First-principles data

When the (101) surface of LiP (P21/c) is calculated with r2SCAN, the surface energy is 0.36 J/m2.

When W2Y2O7 (No. 160) is calculated with r2SCAN, the density is 8.11 g/cm³, the energy above competing phases is 175 meV/atom and the cohesive energy is 6.83 eV/atom.

When MoVTi3 (No. 160) is calculated with r2SCAN, the volume is 16.2 Å³/atom.

When SrLa4Te5 (I4/m) is calculated with r2SCAN+rVV10, the bulk modulus is 56 GPa.

We ran Boltzmann equation in r2SCAN+rVV10 on MnNaCl4 (No. 15) (remark: without scattering by spins) and found that its ratio of the lattice thermal conductivity in r2SCAN with dispersion forces at 300 K in the best direction to that in the worst is 3.66, its lattice thermal conductivity in its worst direction at 300 K by the Boltzmann equation in r2SCAN is 0.48 W/(m K) and its mean lattice thermal conductivity at 300 K by the Boltzmann equation in r2SCAN is 1.30 W/(m K).

We ran Meep, on r2SCAN on PtCoSc4 (No. 97) and found that its wire-grid extinction ratio at 365 nm is 22.1 dB and its wire-grid transmittance at 365 nm is 65 %.

When Ba9Ge4O (No. 87) is calculated with r2SCAN, the volume is 36.3 Å³/atom.

When Sc2CaO4 (No. 62) is calculated with r2SCAN, the electronic permittivity is 4.21, the lowest optical vibration at Γ is 106 cm⁻¹, the highest vibration at Γ, with the longitudinal shift is 716 cm⁻¹, the mean frequency of the polar vibrations is 235 cm⁻¹ and the least principal static permittivity is 18.6.

When Co4Mn3Ge (No. 166) is calculated with r2SCAN, the net magnetic moment is 1.63 μB/atom.

When Mo7Zr (No. 123) is calculated with r2SCAN, the density is 9.77 g/cm³, the energy above competing phases is 42 meV/atom, the cohesive energy is 5.64 eV/atom and the states at Fermi level is 0.55 per eV per atom.

We ran r2SCAN+rVV10, without spin-orbit coupling, over all directions on SnZnAg2S4 (No. 121) and found that its mean electron effective mass is 0.16 m_e.

We ran r2SCAN on La5Zr3N8 (R-3m) and found that its formation energy is -1.65 eV/atom.

We ran r2SCAN on Co2SrB2 (No. 139) and found that its density is 5.53 g/cm³, its energy above competing phases is -29 meV/atom, its cohesive energy is 5.01 eV/atom and its states at Fermi level is 0.22 per eV per atom.

When PdHf (No. 63) is calculated with r2SCAN, the width of the hyperbolic range of photon energy is 0.00 eV, the chroma C* is 8, the lightness L* is 78, the redness a* is -1, the yellowness b* is 8 and the least plasma energy over polarisations is 3.45 eV.

We ran HSE06 on PmS2 (No. 14) (remark: 4f levels left out) and found that its calculated band gap is 1.06 eV.

We ran HSE06 on Gd3Sb5O12 (No. 217) and found that its calculated least direct gap is 4.26 eV.

When CuRb2Br5 (No. 107) is calculated with HSE06 with spin-orbit coupling, the density-of-states mass of the n side's electrons is 3.77 mₑ and the calculated excess of its least direct gap over that gap is 0.10 eV.

When Hg2Th3C (No. 65) is calculated with r2SCAN, the net magnetic moment is 0.00 μB/atom.

When Mn8H5 (No. 115) is calculated with r2SCAN, the largest atomic moment is 3.14 μB, the magnetisation is 0.01 T and the size of the spin polarisation at Fermi level is 8 %.

When V2WMo (Fm-3m) is calculated with r2SCAN, the density is 11.05 g/cm³, the energy above competing phases is 9 meV/atom, the cohesive energy is 5.83 eV/atom and the states at Fermi level is 0.73 per eV per atom.

When TlBr2 (No. 52) is calculated with HSE06, the formation energy is -0.74 eV/atom.

We ran r2SCAN+rVV10 on MoTa3S8 (No. 8) and found that its formation energy is -1.15 eV/atom.

When PtLuSi2 (No. 63) is calculated with r2SCAN, the volume is 17.4 Å³/atom.

We ran r2SCAN on pyrite-type PdN2 (Pa-3) and found that its volume is 10.6 Å³/atom.

When HgAgAsO4 (No. 43) is calculated with r2SCAN, the shear modulus is 12 GPa and the Young's modulus is 35 GPa.

When RaPb3O4 (P-62c) is calculated with Boltzmann equation in r2SCAN, the share of the lattice thermal conductivity that is tunnelling between modes at 300 K by the Boltzmann equation in r2SCAN is 15.63 %, the ratio of the best direction's lattice thermal conductivity to the worst's at 300 K by the Boltzmann equation in r2SCAN is 3.34, the lattice thermal conductivity in r2SCAN at 300 K in the worst direction is 0.73 W/(m K), the mean width of the phonons, as a share of their frequency, at 300 K by the Boltzmann equation in r2SCAN is 5.60 % and the mean lattice thermal conductivity at 300 K by the Boltzmann equation in r2SCAN is 1.30 W/(m K).

We ran r2SCAN on Nb5Se2 (No. 139) and found that its calculated band gap is 0.00 eV.

When WOI2Br (No. 12) is calculated with Boltzmann equation in r2SCAN+rVV10, the share of the lattice thermal conductivity that is tunnelling between modes at 300 K by the Boltzmann equation in r2SCAN is 3.73 % and the mean width of the phonons, as a share of their frequency, at 300 K by the Boltzmann equation in r2SCAN is 1.79 %.

When a (131)-oriented surface of Ta3SiN (No. 63) is calculated with r2SCAN, the surface energy is 2.04 J/m2.

When HgCu3I3 (No. 12) is calculated with HSE06, with r2SCAN's spin-orbit correction, the calculated band gap in the photodiode is 2.70 eV.

When a (010)-oriented surface of SnPtS (No. 29) is calculated with r2SCAN, the surface energy is 0.62 J/m2.

We ran r2SCAN on Nb2Sb4O11 (P-1) and found that its volume is 14.9 Å³/atom.